Simulation summary

Within GGA-PBEsol, a Si substitutional on Al in hexagonal TiW₂AlC₂ (space group P6₃/mmc, no. 194) (1 in 8) is found to have a substitution energy E_sub of 0.54 eV.